{"compound": "GaN", "system": "complex formed by lithium on the gallium site and tin on the gallium site, spin-1/2 center with charge 0 and roughly C1 symmetry", "method": "HSE06", "total spin population on the Ga atoms [electrons]": -0.02, "total spin population on the Li atoms [electrons]": 0.03, "total spin population on the N atoms [electrons]": 0.99, "total spin population on the Sn atoms [electrons]": 0.00}